the corundum-type V2O3 (11-20) surface (thickness t = 9.5 Å) was studied in r²SCAN, where its net spin moment equals 0.80 μ_B/atom.
A (001)-oriented slab of PtCo2 (thickness: approx. 11 Å) was studied in r²SCAN, where its net spin moment equals 1.44 μ_B/atom.
The (010) surface of LiAg3Ru2O6 (space group C2/m) (13.3 Å film) was studied in r²SCAN, where its net spin moment equals 0.26 μ_B/atom.
the NiCo2Fe (11-20) surface (space group R3m, #160) (thickness t = 6.2 Å) was studied in PBEsol, where its net spin moment equals 1.70 μ_B/atom.